- hexagonal WScB$_4$ (P6/mmm): DFT-r2SCAN B–B nearest-neighbor distance 1.77 Å, minimum W–B interatomic distance 2.41 Å, minimum Sc–B interatomic distance 2.49 Å
- tetragonal Al$_2$Ni$_4$TiHf (P4/mmm): DFT-r2SCAN main component V$_{zz}$ of the EFG tensor at Hf -2.36 ×10²¹ V/m², electric field gradient asymmetry η at the hafnium nucleus 0.00, absolute value of eQV_zz/h at the hafnium nucleus 192 MHz, highest Hf NQR frequency 41.2 MHz, main component V$_{zz}$ of the EFG tensor at Ti 0.86 ×10²¹ V/m², electric field gradient asymmetry η at the titanium nucleus 0.00